DFT results

Formula	Symmetry	Theory	Kurtz–Perry effective second-harmonic generation coefficient d_KP [pm/V]	Maximum SHG coefficient d for parallel pump and harmonic polarizations [pm/V]	Miller's delta [pm/V]
In1 O6 Sb1 Zn2	#146	r2SCAN	1.74	2.64	0.049
Nb1 O5 P1	#33	r2SCAN	0.48	0.65	0.021
orthorhombic kappa-Ga2O3	-	r2SCAN	0.24	0.41	0.010
Pb4Zr3TiO12	Cm	r2SCAN	5.52	8.90	0.056
Ag2 Ge1 S1 Se2	#36	r2SCAN	64.4	97.1	0.148
Ge2SeS	Pmc21	r2SCAN	21.3	52.3	0.017
InNbO4	Pnc2	r2SCAN	3.49	4.47	0.063
Cd4Te3S	Pmm2	r2SCAN	42.4	61.4	0.183